Computed values

compound, symmetry, case, method, result
SrCa₃CdO₅ (strontium calcium cadmium oxide), Immm, -, r2SCAN meta-GGA, shear modulus μ 59 GPa; E-modulus 147 GPa
B₄As₃P, Pmn2₁, -, HSE06 hybrid DFT, "calculated smallest direct band-gap energy Eg,dir 1.79 eV; calculated band gap including spin-orbit coupling 1.63 eV"
Hf₅Sn₇O₂₄ (hafnium tin oxide), P2, -, r²SCAN+rVV10, calculated band-gap energy 3.13 eV
Lu₃Hf₂N₄ (lutetium hafnium nitride), R3̄m, -, r2SCAN meta-GGA, calculated band-gap energy 0.00 eV
SnCdAg₂Se₂S₂, Pc, (010) slab, the study of adsorption in HSE06+D4 (starting from r²SCAN+rVV10's structures), O adsorption energy (HSE06+D4) 2.39 eV; S adsorption energy (HSE06+D4) 0.74 eV; ΔE_O* − ΔE_S* at the HSE06-D4 level 1.65 eV
Mg₇PtV₁₆O₄₈ (magnesium platinum vanadium oxide), P1̄, (11̄0) slab, r2SCAN meta-GGA, surface energy γ 0.81 J m⁻²
Sn₇Mn₂Cd₇Ag₁₆Te₂₄S₆I₂, Cm, -, HSE06 hybrid DFT, calculated band-gap energy 0.68 eV
InIrO₄ (indium iridium oxide), Cmmm, -, r2SCAN meta-GGA, "calculated smallest direct band-gap energy Eg,dir 0.57 eV"